DFT results

* BaSr3ZnCd (space group #38): r²SCAN density of states within about 0.4 eV of the Fermi level 0.878 states/eV per atom, highest zone-centre vibration of the computed cell 113.6 cm⁻¹, energy of mixing from Ba4ZnCd and Sr4ZnCd in the Cmmm structure 5.890 meV/atom
* ZnCd3S3Se (space group #156), under 1 GPa: r²SCAN (remark: doubtful) mean electronic relative permittivity 5.693, long-wavelength refractive index (mean over directions) 2.386
* LaIrAs (space group #109), -1% (100) biaxial strain: HSE density of states within about 0.2 eV of the Fermi level 0.421 states/eV per atom, energy relative to the unstrained cell 1.208 meV/atom, mean in-plane stress, positive in tension -1.321 GPa
* LiCd2AlSe4 (space group I-4), at 2 GPa: HSE calculated band gap 2.8 eV
* tetragonal PtS, -2.4% (110) biaxial strain: GGA-PBEsol (remark: without LO-TO splitting) top optical phonon 491 cm-1
* AuAl (space group #129): optB88-vdW density of states within about 0.4 eV of the Fermi level 0.281 states/eV per atom
* Nb2In (space group #139): PBEsol+DMFT largest lasting moment of a d shell in the paramagnet 0.131 μB, largest instantaneous moment of a d shell 1.754 μB, mass enhancement of the quasiparticles 1.135
* CuCoP (space group #129): PBEsol+DMFT calculated band gap 0.0 eV